Calculated properties

crystal  symmetry  system  method  remark  result  experiment
CaCoSb2(101) slab  P4/nmm  film thickness 7.8 Å  r²SCAN+rVV10  doubtful: it includes the strain energy of another functional's geometry  surface formation energy 0.73 J m⁻²  -
Nb2IrCo3  P63/mmc  -  HSE12s  -  calculated band gap E_g 0.00 eV  -
Cd2Hg4S5Te  P3  -  PET-OMat-S (machine-learned potential)  -  atomic volume 28.2 Å3/atom  -
Cu2CdGeSSe3  Cm  (010) surface, 16.0 Å film  HSEsol  -  calculated lowest direct bandgap 1.457 eV  -
Fe2Co3  R-3m  (0001) surface, 10.1 Å film  optPBE-vdW  not the ground state; doubtful: it includes the strain energy of another functional's geometry  surface formation energy 2.37 J m⁻²  -
NiCuTe(110) slab  F-43m  film thickness 10.2 Å  DFT-HSE06  -  density of states within about 0.2 eV of the Fermi energy 0.330 states/eV per atom  -
In2Al4P3As3  P3m1  Ga substitutional on In (Ga_In) (next to 3 As and 1 P), on 1 of 8 sublattice sites  DFT-HSE06  -  calculated width of the largest electronic gap close to E_F 1.774 eV; calculated HOMO-LUMO gap 1.774 eV  -
Sn3S2Se4  C2/m  -  DFT (LDA)  -  bulk modulus K 38 GPa  -
MgZn2HgSTe3  Pm  -  SOGGA  -  modulus of rigidity (Hill average) 17.86 GPa; Hill-averaged Young's modulus 47.72 GPa; highest Gamma-point phonon wavenumber of the calculated cell 341.6 cm^-1; Hill-averaged Poisson ratio 0.336; speed of sound (longitudinal, polycrystalline) 3.556 km/s; transverse acoustic velocity v_T in polycrystalline form 1.769 km/s  -
Pd2Si  P4/nmm  -  DFT (LDA)  doubtful: it includes the strain energy of another functional's geometry  ΔE_f -0.66 eV per atom  Pd2Si (P-62m): formation enthalpy = -0.828 eV/atom (298 K)
PdNi2  Immm  Pt substitutional on Ni (Pt_Ni), x_Pt = 25%  DFT-PBEsol  -  density of states within about 0.4 eV of the Fermi energy 1.485 states/eV per atom; spin polarization near E_F -51.31 %; total magnetization of the cell 3.137 μ_B; largest atomic spin magnetic moment 0.789 μ_B  -
CoAuSn6  R-3  (10-10) surface, 9.1 Å film  DFT-PBEsol  doubtful: the cells may differ in a second way, such as a distortion that only some of them made, so their differences needn't come from the stated change  surface formation energy 0.55 J m⁻²  -
Mg14GaSn  Amm2  neutral vacancy on the Mg sublattice (V_Mg) (site 5 of 7), 32 atoms/cell  DFT-HSE06  -  density of states within about 0.4 eV of the Fermi energy 0.330 states/eV per atom  -
La4Bi2AsN2(010) slab  C2/m  film thickness 6.2 Å  r²SCAN+SOC  -  density of states within about 0.2 eV of the Fermi energy 0.280 states/eV per atom  -
HfTaSb2  P21  -  HISS  -  atomic volume 20.5 Å3/atom  -
ZrTi2N3  P-3m1  -  rVV10  -  density of states within about 0.4 eV of the Fermi energy 0.401 states/eV per atom  -